compound  functional  remark  result
α-Al(110) on an orthorhombic NdRhO₃(001) substrate  r2SCAN+rVV10  this method failed a lab check: work of separation  work of separation 3.19 J/m²
tungsten carbide contact on boron arsenide (001)  r2SCAN  -  interface energy 2.76 J/m²
P63/mcm Ta5N6(0001) on P-31m PbSb2O6(11-20), fit 3  r2SCAN+rVV10 with HSE06 band edges  this method failed a lab check: a barrier's change between two metals on one substrate  electron barrier 1.69 eV; hole barrier 1.52 eV
GaSe on WSSe  r2SCAN+rVV10 with HSE06 band edges  this method failed a lab check: barrier for holes  hole barrier from the lower sheet into the upper 1.11 eV
In0.375Ga0.625As0.125Sb0.875/AlAs0.125Sb0.875 on GaSb(001)  HSE06 with spin–orbit coupling  -  electron barrier from the first layer into the second 0.675 eV; hole barrier from the first layer into the second 0.533 eV; theoretical first layer's gap 0.300 eV; theoretical second layer's gap 1.51 eV
titanium disilicide (010) (Cmcm) on an orthorhombic AlGaN₂(010) [wurtzite (10-10)] substrate  r2SCAN+rVV10  -  shortest distance across 1.84 Å; interface dipole 1.48 eV
Al3Ca on amorphous HfO2  r2SCAN with HSE06 band edges  a learned potential made the glass; doubtful  hole barrier 4.64 eV
GaSb/InAs0.0625P0.9375 on InAs0.0625P0.9375(110)  HSE06 with spin–orbit coupling  -  electron barrier from the first layer into the second -0.385 eV; hole barrier from the first layer into the second 1.27 eV; theoretical first layer's gap 0.416 eV; theoretical second layer's gap 1.30 eV
hexagonal gallium nitride (10-10) on an orthorhombic AlGaN₂(010) [wurtzite (10-10)] substrate  r2SCAN+rVV10  -  work of separation 4.33 J/m²; shortest distance across 1.93 Å; interface dipole 0.127 eV
P6/mmm ZrB2(10-11) on P42/mnm SnO2(110)  r2SCAN+rVV10  this method failed a lab check: work of separation  work of separation 2.34 J/m²
cubic HfRu(111) on cubic carbon(111)  r2SCAN+rVV10 with HSE06 band edges  this method failed a lab check: a barrier's change between two metals on one substrate  electron barrier 4.07 eV; hole barrier 1.24 eV
gallium nitride/a-AlNbO₄ interface  r2SCAN with hybrid band edges  a learned potential made the glass  hole barrier 1.42 eV
tantalum contact on Cd₂SeTe(110)  r2SCAN with HSE06 band edges  this method failed a lab check: a barrier's change between two contacts on one III–V crystal; this method failed a lab check: a barrier's change between two nitrides or other such compounds on Si or Ge  electron barrier -0.356 eV; hole barrier 1.45 eV
rhombohedral bismuth(0001) on a B1 cadmium oxide (100) substrate, coincidence cell 2  r2SCAN+rVV10  this method failed a lab check: work of separation  work of separation 0.585 J/m²
face-centered cubic gold(111) on hexagonal tungsten disulfide (0001)  r2SCAN+rVV10 with HSE06 band edges  this method failed a lab check: a barrier's change between two metals on one substrate  electron barrier 0.800 eV; hole barrier 0.704 eV
cubic mercuric fluoride (111)/hexagonal molybdenum ditelluride (0001) interface  r2SCAN+rVV10 with HSE06 band edges  -  valence offset (film less substrate) -2.16 eV; conduction offset (film less substrate) -0.885 eV